crystal, method, remark, energy relative to the free gas (at the transition state for passing through) [eV], barrier to pass through the sheet from its physisorption well [eV]
one molecule of H2S on a suspended monolayer h-BN membrane lacking one nitrogen atom and the three atoms bonded to it (all 6 pore-rim atoms replaced by oxygen), rev-vdW-DF2 on r2SCAN+rVV10 geometries, "r2SCAN+rVV10 missed its lab check on the few such cases measured; partly strain, at r2SCAN+rVV10's lattice constant", 2.18, 2.48